{"compound": "chlorine incorporated in place of oxygen in the amorphous InGaZnO4 network", "system": "original O-site coordination: 1 Ga + 3 In at 1.83, 2.11, 2.18 and 2.27 Å, respectively", "method": "r2SCAN", "remark": "a learned potential made the glass; not checked against measurements; one site in one model; a lower form of another sort isn't counted", "Fermi level, counted upwards from the conduction band minimum, at which the ion takes two electrons and parts into a neutral O vacancy and a distant ion (charge +1) [eV]": -0.19}